Crystal  System  Theory  Remark  Result
low-density amorphous InGaZnO4 (5.24 g/cm³)  O atom (neighbours In at 2.05 Å (which has 4 O), In at 2.08 Å (5 O), In at 2.13 Å (6 O)), undefected host, quenched structure no. 8  HSE06 ΔSCF on r²SCAN geometries  not checked against measurements; a learned potential made the glass  oxygen 1s core-level binding energy minus its mean value in the film without defects -0.21 eV
the gas-phase dissociative ionization e⁻ + WO(OH)2 → W(OH)2 + O⁺ + 2 e⁻  -  PBE0-D3(BJ)//ωB97X-D3(BJ)  not checked against measurements; a ground state's spin is unsure  thermochemical threshold at 0 K 21.33 eV
amorphous In-Ga-Zn-O (In:Ga:Zn = 2:1:2)  O atom (bonded to 3 In; 3.59 Å from the defect) at an O vacancy holding one H (charge +1; as H on metal; the missing O was bonded to 1 In, 1 Ga and 1 Zn; nearest metals Ga at 1.6 Å, Zn at 2.0 Å, In at 2.4 Å, Zn at 3.5 Å and Zn at 3.7 Å)  r2SCAN  not checked against measurements; a learned potential made the glass; without the cell's charged background, about 0.2 eV higher per unit of positive charge; with the core hole its sign may differ  initial-state contribution to the O 1s binding energy shift from the average over O atoms in the defect-free film -0.48 eV; O 1s binding energy shift in the initial-state approximation, relative to the same atom without the defect 0.22 eV
1,3-dimethylimidazol-2-ylidene adsorbed on hydroxylated monoclinic ZrO2(-111), with 4.5 bridging OH per nm²  coverage 0.75 per nm², intact  r²SCAN+rVV10  a bond of the surface opens  surface deformation energy 0.50 eV; adsorbate deformation energy 0.14 eV; interaction energy of the deformed adsorbate and surface -2.20 eV; nonlocal correlation contribution to the adsorption energy (dispersion) -0.40 eV
N in place of one Si atom 0.4 Å below the Si-terminated NbSi2(10-12) surface  N relaxes off the site  RPBE on rescaled rev-vdW-DF2 geometries  the same calculation in rev-vdW-DF2 missed its lab check on pure metals  substitution energy of N for Si (N referenced to gas-phase NH3 minus 3/2 H2, Si to solid Si) 1.31 eV; E_seg (vs. equivalent site 4.1 Å deep, negative when this site is preferred) -2.14 eV
Janus MoSSe homobilayer with atomic sequence S-Mo-Se-Se-Mo-S and stacking sequence AbA BcB from bottom to top  stacking order: bottom → top, anions: uppercase, applied field: D/ε0 out of plane, positive direction: up, geometry: fixed  rev-vdW-DF2  not checked against measurements  frozen-ion polarizability normal to the layers per area divided by the vacuum permittivity ε_0 (slope of potential jump vs. field) 10.89 Å
TiN (100), bare  reaction [C6H5S]* + Ru(EtCp)2 → EtCp* + [C6H5S]Ru(EtCp) (Ru(EtCp)2 = bis(ethylcyclopentadienyl)ruthenium) at a full inhibitor layer of benzenethiol (bound by PhSH → C6H5S* + ½ H2; 2.8 per nm²), less one molecule per cell,, 1.78 nm² supercell  r²SCAN+rVV10  not checked against measurements; a lower path may exist; from a constrained structure, not a true saddle  transition-state energy relative to the separated reactants 2.29 eV
CH3NCH2/Mo(321)  -  rev-vdW-DF2  this method missed its lab check on binding energies  Gibbs adsorption energy within the harmonic approximation at 200 °C and 10 Pa -1.36 eV; Gibbs adsorption energy within the harmonic approximation at 300 °C and 10 Pa -1.09 eV; Gibbs adsorption energy within the harmonic approximation at 400 °C and 10 Pa -0.82 eV